Simulation summary

According to ωB97M-V/SMD//B3LYP-D4, the second transition state in the aqueous oxidation of the Si-As bond of SiH2(OH)-AsH2 (a cluster model of arsenic-doped silicon) by H2SO5 (3 further explicit waters, etchant at 1 mol/L, its parts already together, multistep oxidation; at this point: Si-O forms and Si-As breaks) has a bond order (Wiberg) of the Si–As linkage to the departing fragment of 0.71, a central Si atomic charge (IAO) of 1.08 e, an IAO charge on the leaving As of 0.88 e and a Wiberg bond index of the forming Si–O bond of 0.26.
At the PBEsol + non-self-consistent spin-orbit coupling on rescaled r2SCAN geometries level, a free-standing 3.96 nm thick (010) film of ZrSi2 (Cmcm) (26 atomic layers, both faces Si-terminated and cut 2.14 Å above the next Zr layer, 300 K, current along [100]) (remark: not checked against measurements) shows a ballistic Landauer conductance per width of 16.5 G₀/nm, a ballistic Landauer conductance per cross-sectional area G/A of 0.325 ×10¹⁵ S/m², a Sharvin conductance per unit area relative to the bulk value of 0.957 and a conductivity normalised by its bulk value at the same constant τ of 0.776.
According to HSE06, a Bi-vacancy complex (v<sub>Si</sub>–Bi<sub>Si</sub>) in diamond cubic silicon (No. 227) (lowest-energy configuration for each charge state) (remark: the spin is unsure) has a lowest eigenvalue of the elastic dipole tensor in charge state +1, with the Fermi level at the VBM (positive for lattice expansion) of -4.1 eV, a middle of the three eigenvalues of the elastic dipole P, charge state q = +1, Fermi level pinned at the VBM, P > 0 for expansion of 2.1 eV and a highest principal component of the elastic dipole tensor, P<sub>max</sub> (charge state +1, Fermi level at the valence band maximum, positive for expansion of the host) of 6.4 eV.
At the r2SCAN+rVV10 level, Cl2 adsorbed on fluorinated rutile TiO2(110), with 5.2 terminal F and 5.2 bridging F per nm² (coverage 0.87 per nm², intact) (remark: the surface is metastable, as it has a lower form) shows an E<sub>def</sub>(surface) of 0.00 eV, an adsorbate distortion energy of 0.00 eV, an adsorbate-surface interaction energy E<sub>int</sub> at the adsorbed geometry of -0.27 eV, a dispersion component of the adsorption energy from the nonlocal correlation functional of -0.17 eV, a change in zero-point vibrational energy on adsorption of 0.01 eV and a top harmonic vibrational wavenumber of the adsorbate of 550 1/cm.